Q: What does MACE-MPA-0 (machine-learned potential) give for MoReSbS2 (Pm)?
A: The transverse speed of sound in a polycrystal is 2.443 km/s and the elastic Debye temperature is 303.3 K.

Task: estimate the PET-OMat-S (machine-learned potential) result for L12-ordered NiPd$_3$.
Answer: transverse speed of sound in a polycrystal 2.220 km/s and elastic Debye temperature 306.1 K

Task: estimate the PET-OMat-S+D3(BJ) (machine-learned potential) result for trigonal ordered Ga$_{0.5}$In$_{0.5}$As$_{0.125}$P$_{0.375}$Sb$_{0.5}$ (P3m1).
Answer: transverse speed of sound in a polycrystal 2.266 km/s and elastic Debye temperature 249.2 K

Task: estimate the LDA result for cubic ordered Mg$_{0.5}$Zn$_{0.5}$In$_2$O$_4$ (F-43m).
Answer: transverse speed of sound in a polycrystal 3.114 km/s and elastic Debye temperature 449.5 K

Q: What does SevenNet-0 (machine-learned potential) give for In3GaP2As2 (Fmm2)?
A: The transverse speed of sound in a polycrystal is 2.162 km/s and the elastic Debye temperature is 242.2 K.

Task: estimate the MACE-MPA-0 (machine-learned potential) result for monoclinic TaWGe$_2$Si$_2$ (Cm).
Answer: transverse speed of sound in a polycrystal 3.537 km/s and elastic Debye temperature 473.5 K

Task: estimate the PBEsol result for orthorhombic ordered Mg$_{0.75}$Zn$_{0.25}$F$_2$ (Immm).
Answer: transverse speed of sound in a polycrystal 3.587 km/s and elastic Debye temperature 535.2 K

Task: estimate the PBEsol result for trigonal Cd$_4$Hg$_2$Se$_5$S (P3m1) (remark: doubtful: the k-mesh, or the interpolation on it, may be too coarse).
Answer: transverse speed of sound in a polycrystal 1.482 km/s and elastic Debye temperature 164.4 K

Q: What does PBEsol give for Al2PAs (Pmn21)?
A: The transverse speed of sound in a polycrystal is 3.722 km/s and the elastic Debye temperature is 442.3 K.

Q: What does PET-OMat-S (machine-learned potential) give for trigonal ordered Na$_6$ZnSe$_{0.5}$S$_{3.5}$ (P3m1)?
A: The transverse speed of sound in a polycrystal is 2.366 km/s and the elastic Debye temperature is 279.6 K.

Task: estimate the SevenNet-l3i5 (machine-learned potential) result for orthorhombic LaNi$_2$Pt$_3$ (Cmmm).
Answer: transverse speed of sound in a polycrystal 2.054 km/s and elastic Debye temperature 265.1 K

Task: estimate the MACE-MPA-0 (machine-learned potential) result for CoNi2SiGe5 (Imm2).
Answer: transverse speed of sound in a polycrystal 2.439 km/s and elastic Debye temperature 328.8 K